usovite-type Ba2CaCoFe2F14 by r²SCAN+U => number of electrons in occupied 5p states per Ba atom 6.0, mean energy of the filled barium 5p states measured from the valence band edge -10.72 eV, number of electrons in occupied 3d states per Co atom 7.1, mean energy of the filled cobalt 3d states measured from the valence band edge -2.07 eV, number of electrons in occupied 3d states per Fe atom 5.5, mean energy of the filled iron 3d states measured from the valence band edge -6.62 eV
cubic Al2 Cu1 Pt1 (space group Fm-3m) by DFT-r2SCAN => number of electrons in occupied 5d states per Pt atom 9.1, centre of gravity of the occupied Pt 5d states with respect to the Fermi energy -4.79 eV, number of electrons in occupied 3d states per Cu atom 9.7, centre of gravity of the occupied Cu 3d states with respect to the Fermi energy -4.04 eV, number of electrons in occupied 3p states per Al atom 2.4, centre of gravity of the occupied Al 3p states with respect to the Fermi energy -4.93 eV
NbCoAl (space group Amm2) by DFT-r2SCAN => number of electrons in occupied 4d states per Nb atom 4.3, centre of gravity of the occupied Nb 4d states with respect to the Fermi energy -2.07 eV, number of electrons in occupied 3d states per Co atom 7.8, centre of gravity of the occupied Co 3d states with respect to the Fermi energy -2.13 eV, number of electrons in occupied 3p states per Al atom 2.4, centre of gravity of the occupied Al 3p states with respect to the Fermi energy -3.41 eV
ilmenite CdSnO3 by DFT-r2SCAN => number of electrons in occupied 2p states per O atom 5.1, mean energy of the filled oxygen 2p states measured from the valence band edge -1.91 eV
triclinic C10H20Cl3NbO2 (space group P-1) by r²SCAN+rVV10 => number of electrons in occupied 2p states per O atom 4.2, mean energy of the filled oxygen 2p states measured from the valence band edge -5.05 eV, number of electrons in occupied 3p states per Cl atom 5.5, mean energy of the filled chlorine 3p states measured from the valence band edge -2.37 eV
triclinic Al1 Ca5 Nb1 O25 Si5 Ti3 (space group P-1) by DFT-r2SCAN => number of electrons in occupied 3p states per Al atom 0.7, mean energy of the filled aluminum 3p states measured from the valence band edge -3.88 eV, number of electrons in occupied 3d states per Ti atom 1.9, mean energy of the filled titanium 3d states measured from the valence band edge -3.09 eV, number of electrons in occupied 4d states per Nb atom 2.5, mean energy of the filled niobium 4d states measured from the valence band edge -3.75 eV
tetragonal B1 Ga2 Ru2 Sr1 (space group P4/mmm) by DFT-r2SCAN => number of electrons in occupied 2p states per B atom 2.3, centre of gravity of the occupied B 2p states with respect to the Fermi energy -3.53 eV
LaAg4Al2 (space group I4/mmm) by DFT-r2SCAN => number of electrons in occupied 5d states per La atom 2.4, centre of gravity of the occupied La 5d states with respect to the Fermi energy -2.56 eV, number of electrons in occupied 4f states per La atom 0.2, centre of gravity of the occupied La 4f states with respect to the Fermi energy -2.57 eV, number of electrons in occupied 4d states per Ag atom 9.7, centre of gravity of the occupied Ag 4d states with respect to the Fermi energy -5.39 eV
monoclinic Cs1 K1 S3 V1 (space group C2/m) by r²SCAN+rVV10 => number of electrons in occupied 5p states per Cs atom 6.0, mean energy of the filled cesium 5p states measured from the valence band edge -8.60 eV, number of electrons in occupied 3p states per K atom 6.0, mean energy of the filled potassium 3p states measured from the valence band edge -14.06 eV, number of electrons in occupied 3d states per V atom 3.8, mean energy of the filled vanadium 3d states measured from the valence band edge -2.71 eV
hexagonal H3 N1 Na1 O3 V1 (space group P63) by DFT-r2SCAN => number of electrons in occupied 1s states per H atom 0.4, mean energy of the filled hydrogen 1s states measured from the valence band edge -6.29 eV
rhombohedral Al4 Pt2 V1 (space group R-3m) by DFT-r2SCAN => number of electrons in occupied 3d states per V atom 4.0, centre of gravity of the occupied V 3d states with respect to the Fermi energy -1.53 eV, number of electrons in occupied 5d states per Pt atom 9.0, centre of gravity of the occupied Pt 5d states with respect to the Fermi energy -4.46 eV, number of electrons in occupied 3p states per Al atom 2.2, centre of gravity of the occupied Al 3p states with respect to the Fermi energy -3.89 eV
rhombohedral Ba1 Pt1 Si1 Sr1 (space group R3m) by r²SCAN+rVV10 => number of electrons in occupied 5p states per Ba atom 6.0, centre of gravity of the occupied Ba 5p states with respect to the Fermi energy -14.04 eV, number of electrons in occupied 5d states per Pt atom 9.2, centre of gravity of the occupied Pt 5d states with respect to the Fermi energy -3.56 eV, number of electrons in occupied 3p states per Si atom 3.5, centre of gravity of the occupied Si 3p states with respect to the Fermi energy -2.62 eV
monoclinic Cu2 Hf2 Ni3 (space group C2/m) by DFT-r2SCAN => number of electrons in occupied 5d states per Hf atom 3.2, centre of gravity of the occupied Hf 5d states with respect to the Fermi energy -2.81 eV, number of electrons in occupied 3d states per Ni atom 8.9, centre of gravity of the occupied Ni 3d states with respect to the Fermi energy -2.24 eV, number of electrons in occupied 3d states per Cu atom 9.7, centre of gravity of the occupied Cu 3d states with respect to the Fermi energy -3.46 eV
orthorhombic P1 Sc3 (space group Pnma) by DFT-r2SCAN => number of electrons in occupied 3d states per Sc atom 1.9, centre of gravity of the occupied Sc 3d states with respect to the Fermi energy -1.32 eV, number of electrons in occupied 3p states per P atom 4.1, centre of gravity of the occupied P 3p states with respect to the Fermi energy -3.78 eV
orthorhombic Al1 Ca6 Ga5 (space group Cmmm) by DFT-r2SCAN => number of electrons in occupied 4s states per Ga atom 1.6, centre of gravity of the occupied Ga 4s states with respect to the Fermi energy -5.86 eV, number of electrons in occupied 4p states per Ga atom 2.7, centre of gravity of the occupied Ga 4p states with respect to the Fermi energy -1.48 eV, number of electrons in occupied 3p states per Al atom 2.6, centre of gravity of the occupied Al 3p states with respect to the Fermi energy -1.54 eV
monoclinic Cl6 In1 Rb3 Tl2 (space group C2/m) by r²SCAN+rVV10 => number of electrons in occupied 4p states per Rb atom 6.0, mean energy of the filled rubidium 4p states measured from the valence band edge -9.79 eV, number of electrons in occupied 6s states per Tl atom 1.9, mean energy of the filled thallium 6s states measured from the valence band edge -3.60 eV, number of electrons in occupied 6p states per Tl atom 0.7, number of electrons in occupied 5s states per In atom 1.9
orthorhombic ordered Sn0.5Ge0.5O2 (space group Cmmm) by DFT-r2SCAN => number of electrons in occupied 5s states per Sn atom 0.6, mean energy of the filled tin 5s states measured from the valence band edge -7.04 eV, number of electrons in occupied 5p states per Sn atom 0.9, mean energy of the filled tin 5p states measured from the valence band edge -4.42 eV, number of electrons in occupied 4s states per Ge atom 0.6, mean energy of the filled germanium 4s states measured from the valence band edge -8.13 eV
orthorhombic Ga1 La1 Pd3 (space group Imma) by DFT-r2SCAN => number of electrons in occupied 5d states per La atom 1.8, centre of gravity of the occupied La 5d states with respect to the Fermi energy -2.82 eV, number of electrons in occupied 4f states per La atom 0.2, centre of gravity of the occupied La 4f states with respect to the Fermi energy -2.27 eV, number of electrons in occupied 4d states per Pd atom 9.3, centre of gravity of the occupied Pd 4d states with respect to the Fermi energy -3.29 eV
monoclinic Ce3 O9 Th2 (space group Cm) by r²SCAN+U => number of electrons in occupied 5f states per Th atom 0.6, centre of gravity of the occupied Th 5f states with respect to the Fermi energy -3.62 eV, number of electrons in occupied 2p states per O atom 4.7, centre of gravity of the occupied O 2p states with respect to the Fermi energy -3.91 eV
monoclinic Cr1 K1 Mg1 Te3 (space group P21/m) by r²SCAN+rVV10 => number of electrons in occupied 3p states per K atom 6.0, mean energy of the filled potassium 3p states measured from the valence band edge -14.61 eV, number of electrons in occupied 3d states per Cr atom 4.8, mean energy of the filled chromium 3d states measured from the valence band edge -2.23 eV, number of electrons in occupied 5s states per Te atom 1.8, mean energy of the filled tellurium 5s states measured from the valence band edge -11.05 eV
cubic Ag1 Cl6 Fr2 Mo1 (space group Fm-3m) by r²SCAN+U+rVV10 => number of electrons in occupied 4d states per Ag atom 9.9, mean energy of the filled silver 4d states measured from the valence band edge -1.66 eV, number of electrons in occupied 4d states per Mo atom 4.5, mean energy of the filled molybdenum 4d states measured from the valence band edge -2.38 eV, number of electrons in occupied 3p states per Cl atom 5.6, mean energy of the filled chlorine 3p states measured from the valence band edge -2.08 eV
hexagonal Ba1 O3 Rh1 (space group P63/mmc) by DFT-r2SCAN => number of electrons in occupied 5p states per Ba atom 5.9, centre of gravity of the occupied Ba 5p states with respect to the Fermi energy -11.84 eV, number of electrons in occupied 4d states per Rh atom 7.0, centre of gravity of the occupied Rh 4d states with respect to the Fermi energy -3.82 eV, number of electrons in occupied 2p states per O atom 5.0, centre of gravity of the occupied O 2p states with respect to the Fermi energy -3.42 eV
monoclinic K2 Se6 Y2 Zr1 (space group C2/m) by r²SCAN+rVV10 => number of electrons in occupied 3p states per K atom 6.0, mean energy of the filled potassium 3p states measured from the valence band edge -13.34 eV, number of electrons in occupied 4d states per Y atom 1.8, number of electrons in occupied 4d states per Zr atom 2.5, number of electrons in occupied 4p states per Se atom 4.8, mean energy of the filled selenium 4p states measured from the valence band edge -1.81 eV
Na2SiAs2 (space group Ibam) by DFT-r2SCAN => number of electrons in occupied 3p states per Si atom 2.5, number of electrons in occupied 4s states per As atom 1.7, mean energy of the filled arsenic 4s states measured from the valence band edge -10.15 eV, number of electrons in occupied 4p states per As atom 4.1, mean energy of the filled arsenic 4p states measured from the valence band edge -2.24 eV
cubic Fe1 Hf1 Mn1 Zr1 (space group F-43m) by DFT-r2SCAN => number of electrons in occupied 5d states per Hf atom 3.2, centre of gravity of the occupied Hf 5d states with respect to the Fermi energy -2.05 eV, number of electrons in occupied 4d states per Zr atom 3.2, centre of gravity of the occupied Zr 4d states with respect to the Fermi energy -2.08 eV, number of electrons in occupied 3d states per Mn atom 5.6, centre of gravity of the occupied Mn 3d states with respect to the Fermi energy -2.87 eV
monoclinic Pd3 Si2 Y1 (space group C2/m) by DFT-r2SCAN => number of electrons in occupied 4d states per Y atom 2.0, centre of gravity of the occupied Y 4d states with respect to the Fermi energy -2.70 eV, number of electrons in occupied 4d states per Pd atom 9.2, centre of gravity of the occupied Pd 4d states with respect to the Fermi energy -3.87 eV, number of electrons in occupied 3p states per Si atom 2.9, centre of gravity of the occupied Si 3p states with respect to the Fermi energy -3.66 eV
trigonal Rh3 Sn1 Zn2 (space group P-3m1) by DFT-r2SCAN => number of electrons in occupied 4d states per Rh atom 8.7, centre of gravity of the occupied Rh 4d states with respect to the Fermi energy -2.45 eV, number of electrons in occupied 3d states per Zn atom 10, centre of gravity of the occupied Zn 3d states with respect to the Fermi energy -7.17 eV, number of electrons in occupied 5s states per Sn atom 1.3, centre of gravity of the occupied Sn 5s states with respect to the Fermi energy -8.73 eV
K2Co2(SO4)3 (space group P212121) by r²SCAN+U => number of electrons in occupied 3p states per K atom 6.0, mean energy of the filled potassium 3p states measured from the valence band edge -11.90 eV, number of electrons in occupied 3d states per Co atom 7.2, mean energy of the filled cobalt 3d states measured from the valence band edge -2.37 eV, number of electrons in occupied 3p states per S atom 1.2, mean energy of the filled sulfur 3p states measured from the valence band edge -6.79 eV
LaCo2Ni3 (space group Pmma) by DFT-r2SCAN => number of electrons in occupied 5d states per La atom 2.6, centre of gravity of the occupied La 5d states with respect to the Fermi energy -2.92 eV, number of electrons in occupied 4f states per La atom 0.3, centre of gravity of the occupied La 4f states with respect to the Fermi energy -1.87 eV, number of electrons in occupied 3d states per Co atom 7.7, centre of gravity of the occupied Co 3d states with respect to the Fermi energy -2.46 eV
monoclinic Ce1 Li2 Mg1 Se4 (space group P2/m) by DFT-r2SCAN => number of electrons in occupied 5d states per Ce atom 2.2, number of electrons in occupied 4f states per Ce atom 1.0, mean energy of the filled cerium 4f states measured from the valence band edge -0.75 eV, number of electrons in occupied 4p states per Se atom 4.9, mean energy of the filled selenium 4p states measured from the valence band edge -1.60 eV
tetragonal Al2 Nb2 Zr1 (space group P4/mbm) by DFT-r2SCAN => number of electrons in occupied 4d states per Zr atom 2.9, centre of gravity of the occupied Zr 4d states with respect to the Fermi energy -1.41 eV, number of electrons in occupied 4d states per Nb atom 4.4, centre of gravity of the occupied Nb 4d states with respect to the Fermi energy -1.51 eV, number of electrons in occupied 3p states per Al atom 2.2, centre of gravity of the occupied Al 3p states with respect to the Fermi energy -2.29 eV
monoclinic Ag3 Br2 Cl3 (space group Cm) by r²SCAN+rVV10 => number of electrons in occupied 4d states per Ag atom 9.7, mean energy of the filled silver 4d states measured from the valence band edge -3.04 eV, number of electrons in occupied 4p states per Br atom 5.4, mean energy of the filled bromine 4p states measured from the valence band edge -2.33 eV, number of electrons in occupied 3p states per Cl atom 5.5, mean energy of the filled chlorine 3p states measured from the valence band edge -2.83 eV